Simulation summary

Hf2Pt2InSb [I-42d] | r²SCAN + spin-orbit coupling (remark: The undoped crystal's own electrons and holes change the coefficient by 10 μV/K or more up to 10¹⁸ per cm³ at 900 K, and the second set's often at heavier doping and lower temperature too. Those values hang on the gap, and on giving electrons and holes the same relaxation time. HSE06 gives these bands a gap of 1.10 eV) | intrinsic carrier concentration ni at T = 600 K 2.1e+16 cm^-3 | intrinsic carrier concentration ni at T = 900 K 8e+17 cm^-3
Rb2SnAs2 [Ibam] | r²SCAN + spin-orbit coupling (remark: The undoped crystal's own electrons and holes change the coefficient by 10 μV/K or more up to 10¹⁸ per cm³ at 900 K, and the second set's often at heavier doping and lower temperature too. Those values hang on the gap, and on giving electrons and holes the same relaxation time. r2SCAN usually makes a gap too narrow. HSE06 gives these bands a gap of 1.59 eV) | intrinsic carrier concentration ni at T = 600 K 4.6e+14 cm^-3 | intrinsic carrier concentration ni at T = 900 K 8.5e+16 cm^-3